DFT results

At the DFT (r2SCAN) level, K₂Cu(SeO₃)₂ (C2/m) shows a mean electron mass of 9.80 electron masses. According to DFT (r2SCAN), Hg₄CdF₁₀ (I4/m) has a mean Bader charge (Hg) of 1.38 e, a mean Bader charge (Cd) of 1.54 e and a mean Bader charge (F) of -0.70 e. According to DFT (r2SCAN), C₆H₁₃InO₃ (P1) has a r2SCAN gap without the coupling of 4.27 eV. According to DFT (r2SCAN), Sc5PtIn4 (P4/mmm) has a magnetisation of 0.019 T and a spin polarisation at Fermi level of 3 %. At the DFT (r2SCAN) level, La₂UPuN₆ (P2₁/c) shows an other spins edge below the valence band top of 0.19 eV and an other spins edge above the conduction band bottom of 0.56 eV. According to DFT (r2SCAN), HoBCO (Ba₂HoCu₃O₇) has an elastic constant (C11) of 243 GPa, an elastic constant (C12) of 129 GPa, an elastic constant (C13) of 69.3 GPa, an elastic constant (C22) of 273 GPa, an elastic constant (C23) of 65.9 GPa and an elastic constant (C33) of 161 GPa. According to r2SCAN+rVV10, Cs₃NaAu₂As₂ (Pm) has a hole mass (along b) of 1.6 m_e, a hole mass (along c) of 2.2 m_e and a hole mass (normal to the bc plane) of 7.3 m_e. At the DFT (r2SCAN) level, BaMgAuZn₂ (Imm2) shows an interband ε2 (3 eV) of 7.8 and an interband ε2 (5 eV) of 4.0.